Calculated properties

CuTe$_2$Se$_2$ (space group P$\bar{1}$, no. 2), neutral tellurium vacancy defect, 30-atom host supercell, chemical potentials taken from the elemental phases
functional: DFT-r2SCAN
defect formation energy: 0.55 eV

Sc$_2$TiVO$_6$ (space group R3, no. 146), neutral scandium vacancy defect (site 2 of 2), 40-atom host supercell, chemical potentials taken from the elemental phases
functional: DFT (LDA)
remark: not the ground state; doubtful: it includes the strain energy of another functional's geometry
defect formation energy: 4.87 eV

K$_3$InCl$_6$ (space group R$\bar{3}$, no. 148), neutral copper in an interstitial position, 30-atom host supercell, chemical potentials taken from the elemental phases
functional: MACE-MPA-0 (machine-learned potential)
defect formation energy: 1.09 eV

Sn$_5$Ge$_3$Si$_4$ (space group Pm, no. 6), neutral tin vacancy defect (site 2 of 5), 24-atom host supercell, chemical potentials taken from the elemental phases
functional: r2SCAN+rVV10
defect formation energy: 1.83 eV

Ag₂MnAlS₄ (space group I-4), neutral Ag vacancy defect (Vac_Ag) (site 2 of 2), 32-atom supercell, elemental reference states
functional: DFT-PBEsol
defect formation energy: 0.85 eV

RuIr$_6$Ni (space group P4/mmm, no. 123), neutral iridium vacancy defect (next to 8 Ir and 4 Ni), 32-atom host supercell, chemical potentials taken from the elemental phases
functional: AM05
remark: doubtful: it includes the strain energy of another functional's geometry
defect formation energy: 2.75 eV

Ti2MoCo6Ni3 (space group R3m), neutral Mo-on-Co antisite (next to 6 Co, 1 Mo, 2 Ni and 3 Ti), 36-atom cell, from the pure elements
functional: SevenNet-0 (machine-learned potential)
defect formation energy: 0.41 eV

Zr$_3$Te$_2$ (space group I4/mmm, no. 139), neutral tellurium vacancy defect, supercell of 25 atoms, under zirconium-rich conditions
functional: rVV10
defect formation energy: 1.36 eV

YZr$_3$N$_4$ (space group Pm$\bar{3}$m, no. 221), neutral nitrogen vacancy defect (next to 6 Zr), 32-atom host supercell, chemical potentials taken from the elemental phases
functional: DFT-HSE06
remark: doubtful: it includes the strain energy of another functional's geometry
defect formation energy: 3.33 eV

ZrTiSi2Se2 (space group P4mm), neutral Ti vacancy, 48-atom cell, from the pure elements
functional: DFT-HSE06
remark: doubtful: it includes the strain energy of another functional's geometry
defect formation energy: 4.18 eV

TiVAl2 (space group I4/mmm), neutral Ti-on-V antisite, 36-atom cell, from the pure elements
functional: DFT-PBEsol
defect formation energy: -0.35 eV

Sn6As2Se3S (space group P-1), neutral Se vacancy (site 2 of 2), 36-atom cell, from the pure elements
functional: PET-OMAD-S (machine-learned potential)
defect formation energy: 1.36 eV

SrIrZnO$_5$ (space group C2/c, no. 15), neutral iridium-on-zinc antisite defect, 32-atom host supercell, chemical potentials taken from the elemental phases
functional: DFT-r2SCAN
remark: doubtful
defect formation energy: 2.74 eV

La$_6$PtSe$_3$S$_2$ (space group P$\bar{1}$, no. 2), neutral lanthanum vacancy defect (next to 2 Pt, 1 S and 3 Se), 36-atom host supercell, chemical potentials taken from the elemental phases
functional: DFT-HSE06
remark: doubtful: it includes the strain energy of another functional's geometry
defect formation energy: 3.23 eV

Tl$_2$MnGeCl$_6$ (space group R$\bar{3}$, no. 148), neutral germanium-on-thallium antisite defect, 30-atom host supercell, chemical potentials taken from the elemental phases
functional: DFT (LDA)
remark: not the ground state; doubtful: it includes the strain energy of another functional's geometry
defect formation energy: 2.67 eV

In6AlSb7 (space group I-4m2), neutral Sb vacancy (site 4 of 4), 28-atom cell, from the pure elements
functional: DFT-HSE06
remark: doubtful: it includes the strain energy of another functional's geometry
defect formation energy: 2.45 eV